Computed values

With r2SCAN meta-GGA, we obtain for InGa4As2Sb3 (space group Imm2) a cell volume per atom of 27.5 Å³/atom.
With HISS, we obtain for cesium orthovanadate (Cs3VO4) (space group Imm2) a calculated lowest direct bandgap of 5.771 eV.
Calculations on CuAlI4 (space group I-4) with HSE06 hybrid DFT (remark: doubtful) yield an orientationally averaged effective hole mass (harmonic average) of 1.396 mₑ.
With r2SCAN+SOC, we obtain for IrCu2Al (space group P2/m) an E_form of -0.34 eV atom⁻¹.
Calculations on GeSi5C6 (space group Pmm2) with PET-OMAD-S (machine-learned potential) yield an E_form of -0.16 eV atom⁻¹.
Calculations on Pb3Sn2CdTe6 (space group C2/m) with SG4 yield an E_form of -0.31 eV atom⁻¹.
With TASK, we obtain for SnPbS2 (space group Pm) (remark: doubtful: the cells may differ in a second way, such as a distortion that only some of them made, so their differences needn't come from the stated change) a calculated lowest direct bandgap of 2.022 eV.
Calculations on CsAgAlF6 (space group C2) with r2SCAN+rVV10 yield an E_form of -2.81 eV atom⁻¹.
Calculations on Mg2Cd2ZnTe5 (space group R3m) with DFT (PBEsol) yield an electron band mass of 0.10 mₑ.
Calculations on Sb2S2Te (space group R3m) with PET-OMat-S (machine-learned potential) (remark: doubtful: it includes the strain energy of another functional's geometry) yield an E_form of -0.17 eV atom⁻¹.
Calculations on NaLiSe (space group P4/nmm) with DFT (PBEsol) (remark: doubtful) yield an orientationally averaged effective hole mass (harmonic average) of 0.566 mₑ.
Calculations on Co3RhAs4 (space group Pm) with r2SCAN meta-GGA yield a calculated band gap Eg of 0.00 eV.